Simulation summary

At the r²SCAN level, the (112̄0) face of trigonal GaB₂P₂Sb in P3m1 (5.4-Å-thick slab) shows an average nearest-neighbor distance of 2.023 Å, a film thickness measured between the outermost atomic centers of 4.358 Å and a shortest interatomic distance of 1.799 Å.

At the HSE06 level, the (010) face of orthorhombic Na₂KP in Pmmn (12.8-Å-thick slab) shows an average nearest-neighbor distance of 3.008 Å, a film thickness measured between the outermost atomic centers of 12.34 Å and a shortest interatomic distance of 2.864 Å.

According to r²SCAN, the (010) face of orthorhombic ReUB₄ in Cmmm (4.6-Å-thick slab) has an average nearest-neighbor distance of 1.999 Å, a film thickness measured between the outermost atomic centers of 3.472 Å and a shortest interatomic distance of 1.718 Å.

According to HSE06, the (010) face of double perovskite strontium yttrium tantalate (5.9-Å-thick slab) has an average nearest-neighbor distance of 2.041 Å, a film thickness measured between the outermost atomic centers of 4.880 Å and a shortest interatomic distance of 1.855 Å.

At the PBEsol level, a (110) slab of Ag₈Au (~12 Å thick ({100} of the parent cubic lattice), outermost Ag replaced by Cd) shows an average nearest-neighbor distance of 2.864 Å, an out-of-plane distance between the outermost atoms of 10.41 Å and a distance from a substituent to the closest unsubstituted atom of the slab of 2.942 Å.

At the PBEsol level, the (100) face of monoclinic Ga₃Co₇ in C2/m (11.3-Å-thick slab) shows an average nearest-neighbor distance of 2.388 Å, a film thickness measured between the outermost atomic centers of 10.04 Å and a shortest interatomic distance of 2.361 Å.

According to r²SCAN, the (001) face of orthorhombic NiTaB in Cmcm (9.1-Å-thick slab) has an average nearest-neighbor distance of 2.111 Å, a film thickness measured between the outermost atomic centers of 7.577 Å and a shortest interatomic distance of 1.768 Å.

According to r²SCAN, the (101̄0) face of trigonal ordered Ba₀.₅Sr₀.₅ in P3̄m1 (7.4-Å-thick slab) has an average nearest-neighbor distance of 4.242 Å, a film thickness measured between the outermost atomic centers of 5.057 Å and a shortest interatomic distance of 4.136 Å.

At the r²SCAN level, the (110) surface of LiMgPdSn in F-43m (6.8 Å film) shows an average nearest-neighbor distance of 2.711 Å, a film thickness measured between the outermost atomic centers of 5.762 Å and a shortest interatomic distance of 2.645 Å.

According to r²SCAN, the (112̄0) face of trigonal HfNbCSn in P3̄m1 (8.2-Å-thick slab) has an average nearest-neighbor distance of 2.350 Å, a film thickness measured between the outermost atomic centers of 6.759 Å and a shortest interatomic distance of 2.074 Å.

According to r²SCAN, the (100) face of tetragonal Ga₃NiLa in I4̄m2 (6.3-Å-thick slab) has an average nearest-neighbor distance of 2.560 Å, a film thickness measured between the outermost atomic centers of 4.906 Å and a shortest interatomic distance of 2.362 Å.

At the r²SCAN+D3(BJ) level, a 2D sheet of trigonal PoBiBr in P3m1 (thickness of 2 layers) shows an average nearest-neighbor distance of 3.092 Å, an out-of-plane distance between the outermost atoms of 10.31 Å and an average interlayer distance d of 6.698 Å.

According to r²SCAN, the (100) face of orthorhombic SnZr₂ in Pnma (5.9-Å-thick slab) has an average nearest-neighbor distance of 2.899 Å, a film thickness measured between the outermost atomic centers of 4.731 Å and a shortest interatomic distance of 2.847 Å.

At the PBEsol level, a (110) slab of ordered SrMg₀.₅Zn₀.₅ (~14 Å thick, indexed on the ordered crystal's axes, outermost Zn replaced by Ag) shows an average nearest-neighbor distance of 3.298 Å, an out-of-plane distance between the outermost atoms of 11.15 Å and a distance from a substituent to the closest unsubstituted atom of the slab of 3.129 Å.

At the r²SCAN level, the (101̄0) face of fully lithiated graphite (LiC₆) (7.5-Å-thick slab) shows an average nearest-neighbor distance of 1.484 Å, a film thickness measured between the outermost atomic centers of 6.108 Å and a shortest interatomic distance of 1.288 Å.

According to r²SCAN, the (001) surface of LaIrAl2 in Cmcm (7.3 Å film) has an average nearest-neighbor distance of 2.585 Å, a film thickness measured between the outermost atomic centers of 6.078 Å and a shortest interatomic distance of 2.460 Å.

According to PBEsol, a (100) slab of Cu₈Au₂Si (~13 Å thick, indexed on the ordered crystal's axes, outermost Au replaced by Ag) has an average nearest-neighbor distance of 2.469 Å, an out-of-plane distance between the outermost atoms of 11.97 Å and a distance from a substituent to the closest unsubstituted atom of the slab of 2.575 Å.

At the PBEsol level, the (112̄0) face of rhombohedral PdCo₆ in R3̄m (5.0-Å-thick slab) shows an average nearest-neighbor distance of 2.361 Å, a film thickness measured between the outermost atomic centers of 4.231 Å and a shortest interatomic distance of 2.326 Å.

According to r²SCAN, the (100) face of orthorhombic Ti₃C in Immm (9.1-Å-thick slab) has an average nearest-neighbor distance of 2.069 Å, a film thickness measured between the outermost atomic centers of 8.071 Å and a shortest interatomic distance of 2.005 Å.

At the PBEsol level, the (101) surface of TbCuSb2 in P4/nmm (7.8 Å film) shows an average nearest-neighbor distance of 2.735 Å, a film thickness measured between the outermost atomic centers of 6.997 Å and a shortest interatomic distance of 2.512 Å.

According to r²SCAN, the (010) face of monoclinic K₂BF₆ in Cm (7.8-Å-thick slab) has an average nearest-neighbor distance of 1.796 Å, a film thickness measured between the outermost atomic centers of 7.896 Å and a shortest interatomic distance of 1.376 Å.

According to PBEsol, the (010) face of monoclinic Sn₃Pd₂Sr₃ in C2/m (4.7-Å-thick slab) has an average nearest-neighbor distance of 2.851 Å, a film thickness measured between the outermost atomic centers of 3.268 Å and a shortest interatomic distance of 2.635 Å.

According to r²SCAN, the (11-20) surface of MgHf2C in R3m (6.5 Å film) has an average nearest-neighbor distance of 2.363 Å, a film thickness measured between the outermost atomic centers of 4.838 Å and a shortest interatomic distance of 2.086 Å.

At the r²SCAN level, the (112̄0) face of trigonal Zn₂Ag₂MgSr in P3̄m1 (9.0-Å-thick slab) shows an average nearest-neighbor distance of 2.779 Å, a film thickness measured between the outermost atomic centers of 6.767 Å and a shortest interatomic distance of 2.593 Å.

At the r²SCAN level, the (001) face of orthorhombic SrRbCl₃ in Pnma (7.6-Å-thick slab) shows an average nearest-neighbor distance of 2.907 Å, a film thickness measured between the outermost atomic centers of 6.327 Å and a shortest interatomic distance of 2.768 Å.

According to r²SCAN, the (100) surface of La6PtZn5 in Cmmm (7.8 Å film) has an average nearest-neighbor distance of 3.107 Å, a film thickness measured between the outermost atomic centers of 5.349 Å and a shortest interatomic distance of 2.855 Å.

According to PBEsol, a (110) film of Ta4WRu (about 9 Å thick, with Co for the outermost Ru) has an average nearest-neighbor distance of 2.633 Å, an out-of-plane distance between the outermost atoms of 6.703 Å and a distance from a substituent to the closest unsubstituted atom of the slab of 2.459 Å.

According to r²SCAN, the (010) face of orthorhombic AgMo₆ in Fmmm (6.6-Å-thick slab) has an average nearest-neighbor distance of 2.644 Å, a film thickness measured between the outermost atomic centers of 4.603 Å and a shortest interatomic distance of 2.581 Å.

According to r²SCAN, the (100) face of orthorhombic Zn₃Hg₂S₂Te₃ in Imm2 (8.4-Å-thick slab) has an average nearest-neighbor distance of 2.490 Å, a film thickness measured between the outermost atomic centers of 7.619 Å and a shortest interatomic distance of 2.268 Å.

At the r²SCAN level, the (010) face of monoclinic TlCsTeSe₂ in C2/m (10.7-Å-thick slab) shows an average nearest-neighbor distance of 2.895 Å, a film thickness measured between the outermost atomic centers of 8.934 Å and a shortest interatomic distance of 2.546 Å.

At the HSE06 level, the (010) face of orthorhombic Y₂SrTe₄ in Cmcm (14.2-Å-thick slab) shows an average nearest-neighbor distance of 2.995 Å, a film thickness measured between the outermost atomic centers of 13.99 Å and a shortest interatomic distance of 2.778 Å.

According to PBEsol, the (001) surface of EuNiSi2 in Cmcm (8.0 Å film) (remark: not the ground state) has an average nearest-neighbor distance of 2.482 Å, a film thickness measured between the outermost atomic centers of 6.232 Å and a shortest interatomic distance of 2.275 Å.